Calculated properties

Q: What does binary-encounter-Bethe (BEB) theory on Hartree-Fock orbitals with an ωB97M-V threshold give for gaseous SnH3(iPr) (name: trihydrido(isopropyl)tin) (remark: this method missed its lab check)?
A: The maximum total EI cross section is 13.3 Å².

Q: What does HSE06 give for an O vacancy near the interface of HfO2/SiO2 on Si(001) (model 2) (d = 0.6 Å into a-SiO2 from the second SiO2–HfO2 interface (#3), site coordinated by 1 Hf and 1 Si) (remark: one site in one model)?
A: The net magnetic moment (spin only) in charge state 0 is 0.00 μ_B and the shortest distance between neighbouring atoms across the vacancy, Si-Hf, charge state 0 is 2.98 angstrom.

Task: estimate the r²SCAN on r²SCAN+rVV10 geometries result for a Hf atom (bonded to 4 N, and to 2 F of the surface) of intact adsorbed Hf(NMe2)4 on AlN(0001) with 3/4 ML of F (1 ML = one per top-layer Al atom) (at a coverage of 1.00/nm²) (remark: the slab has an unscreened polarization field; partly dissociated, with a bond stretched by over 18%; a bond of the surface opens).
Answer: Bader charge on Hf in the ground state 2.47 e, Bader charge of Hf with the core hole (hole charge included) 2.47 e and adsorbate Bader electron gain in the core-hole state (overstates charge transfer) 0.18

Task: estimate the r²SCAN+rVV10 result for the reaction B-N + H2S → B-SH + H-N of one molecule with one B-N bond in sp²-bonded a-BN (scission of a representative 1.46 Å bond, with 3 N around the attacked boron and 3 B around the leaving nitrogen, whose other bonds lie 121° and 129° from it) (remark: barely checked against measurements; the glass is a bond-switching model; probably about 0.2 eV too low, to judge by coupled cluster on molecules).
Answer: E_TS (vs. free gas + empty glass) 1.31 eV and activation barrier ΔE‡ referenced to the molecule's most stable precursor state at the bond 1.84 eV

Task: estimate the RPBE//r²SCAN+rVV10 result for the reaction Zr* + 4 F* + 3 Zn(C2H5)2(g) → Zr vacancy + ZrF(C2H5)3(g) + 3 ZnF(C2H5)(g) at a top Zr atom (originally bonded to 6 F; already out on the surface, 6.4 Å from its lattice site) on fluorinated (-111) facet of m-ZrO2 carrying 18.0 F per square nanometre (on a reconstructed surface, cell area 1.33 nm²) (remark: r2SCAN+rVV10 missed its lab check on which materials etch; the last uptake includes an O atom's return to its site; the surface has many rebuilt forms, and lower ones may exist; the surface is metastable, as it has a lower form).
Answer: ΔE_rxn per atom removed (overall reaction) 4.73 eV

Q: What does r²SCAN+rVV10 give for perovskite BaTiO3:La,N (1 La_Ba + 1 N_O per 8 f.u.) (stress-free Cm structure, most stable atomic arrangement found) (remark: not checked against measurements)?
A: The max. O displacement from ideal site is 0.10 angstrom and the max. N displacement from ideal site is 0.09 angstrom.

Q: What does PBEsol give for a lone Mn adatom on biaxially stretched single-layer WSe2 (1.5% tensile strain) (remark: the same calculation in r2SCAN+rVV10 missed its lab check on metal adatoms; a closer site of lower spin may have been missed)?
A: The ΔE_ads from the free atom (negative = exothermic) is -0.826 eV.

Task: estimate the DD-PBE0 on HSE06 geometries result for the In_Hf–C_O pair in m-hafnium dioxide (charge 0, spin 1/2, on the O site with 3 Hf at a mean 2.08 Å, about C1 symmetry, nucleus: O with 3 Hf at 2.13 to 2.18 Å and 1 In at 2.42 Å, 2.87 Å from the atom with the most spin) (remark: the sign means little, as η is near 1).
Answer: quadrupolar coupling constant χ of oxygen-17 -0.53 MHz